DFT results

Ca₃O₁₂Si₃Ti₂ in Ia3̄d, #230; r²SCAN; shear modulus of elasticity 79 GPa; Young's modulus 202 GPa
Ba₄SSe₃ in I4/mmm, #139; r²SCAN+rVV10; shear modulus of elasticity 24 GPa; Young's modulus 61 GPa
F₆K₄Mg in R3̄c, #167; r²SCAN+rVV10; shear modulus of elasticity 23 GPa; Young's modulus 57 GPa
CoGa₅Tb in P4/mmm, #123; PBEsol; shear modulus of elasticity 63 GPa; Young's modulus 156 GPa
Ag₂GeMgTe₄ in I4̄2m, #121; r²SCAN+rVV10; shear modulus of elasticity 13 GPa; Young's modulus 36 GPa
GaS₆Sm₃ in Cmc2₁, #36; r²SCAN; shear modulus of elasticity 30 GPa; Young's modulus 79 GPa
Ho₆O₁₂W in R3̄, #148; r²SCAN; shear modulus of elasticity 76 GPa; Young's modulus 198 GPa
Ga3AlP4 in P-43m; r²SCAN+rVV10; shear modulus of elasticity 56 GPa; Young's modulus 139 GPa
TeY₂ in I4/mmm, #139; PBEsol; shear modulus of elasticity 32 GPa; Young's modulus 82 GPa
Bi₂GaLa in P6/mmm, #191; r²SCAN; shear modulus of elasticity 33 GPa; Young's modulus 82 GPa
LaPd₅ in P6/mmm, #191; r²SCAN; shear modulus of elasticity 46 GPa; Young's modulus 125 GPa
Zr3Zn3C in Fd-3m; r²SCAN; shear modulus of elasticity 84 GPa; Young's modulus 208 GPa